LC-ωPBE-D3(BJ)/SMD//B3LYP-D4 with no outer waters gives the aqueous conversion of [Co(C2H4O7P2)(H2O)4]²⁻ (octahedral, quartet, ligand bound by 2 phosphoryl O, protonated at alcohol O) to [Co(C2H5O7P2)(OH)(H2O)]²⁻ (tetrahedral, quartet, ligand bound by 2 phosphoryl O, protonated at alcohol O and phosphoryl O) (balanced by liquid water; ligand, in any protonation state: 1-hydroxyethane-1,1-diphosphonate) (remark: not checked against measurements) a standard free energy change ΔG° at 25 °C of -3.9 kJ/mol.

PBE0-D3(BJ)/SMD//B3LYP-D4 with no outer waters predicts that the aqueous conversion of [TeO(C2O4)(OH)3]⁻ (distorted octahedral, singlet, ligand bound by 2 carboxyl O) to [Te(C2O4)(OH)5]⁻ (octahedral, singlet, ligand bound by 1 carboxyl O) (balanced by liquid water; ligand, in any protonation state: oxalate) (remark: not checked against measurements) has a standard free energy change ΔG° at 25 °C of 13.5 kJ/mol.

LC-ωPBE-D3(BJ)/SMD//B3LYP-D4 with no outer waters predicts that the aqueous conversion of [MoO2(C3H3O4)2(H2O)] (distorted octahedral, singlet, ligand bound by 3 carboxyl O, protonated at carboxyl O ×2) to [MoO2(C3H3O4)2] (octahedral, singlet, ligand bound by 4 carboxyl O, protonated at carboxyl O ×2) (balanced by liquid water; ligand, in any protonation state: malonate) (remark: not checked against measurements) has a standard free energy change ΔG° at 25 °C of -8.8 kJ/mol.

PBE0-D3(BJ)/SMD//B3LYP-D4 with no outer waters gives the aqueous conversion of [Cu(C2H4NO2)2]⁻ (distorted T-shaped, singlet, ligand bound by 2 amine N and 1 carboxyl O) to [Cu(C2H4NO2)2]⁻ (seesaw, singlet, ligand bound by 2 amine N and 2 carboxyl O) (ligand, in any protonation state: glycinate) (remark: not checked against measurements) a standard free energy change ΔG° at 25 °C of -1.4 kJ/mol.

r2SCAN-D4/SMD//B3LYP-D4 with no outer waters gives the aqueous conversion of [Cu(NH2OH)2(H2O)]⁺ (T-shaped, singlet, ligand bound by 2 amine N, protonated at O on N ×2) to [Cu(NH2OH)2]⁺ (linear, singlet, ligand bound by 2 amine N, protonated at O on N ×2) (balanced by liquid water; ligand, in any protonation state: hydroxylamine) (remark: not checked against measurements) a standard free energy change ΔG° at 25 °C of 9.7 kJ/mol.

PBE0-D3(BJ)/SMD//B3LYP-D4 with no outer waters predicts that the aqueous conversion of [Zr(CHO2)(OH)3(H2O)2] (distorted octahedral, singlet, ligand bound by 1 carboxyl O) to [Zr(CHO2)(OH)3(H2O)] (octahedral, singlet, ligand bound by 2 carboxyl O) (balanced by liquid water; ligand, in any protonation state: formate) (remark: not checked against measurements) has a standard free energy change ΔG° at 25 °C of 12.7 kJ/mol.

ωB97M-V/SMD//B3LYP-D4 with 12 explicit outer waters and a learned potential's vibrations gives the aqueous conversion of [Co(OH)4(H2O)2]⁻ (octahedral, singlet) to [Co(OH)4]⁻ (tetrahedral, quintet) (balanced by liquid water) (remark: not checked against measurements; unsure by about 10 kJ/mol) a standard free energy change ΔG° at 25 °C of 16.0 kJ/mol.

PBE0-D3(BJ)/SMD//B3LYP-D4 with no outer waters predicts that the aqueous conversion of [Sc(NH3)(OH)(H2O)4]²⁺ (octahedral, singlet) to [Sc(NH3)(OH)(H2O)5]²⁺ (pentagonal bipyramidal, singlet) (H₂O(l) used to balance the equation) (remark: not checked against measurements) has a standard free energy change ΔG° at 25 °C of 17.1 kJ/mol.